Calculated properties

ZrVSi on c-BN(110)
functional: r²SCAN
interfacial energy σ: 3.06 J/m^2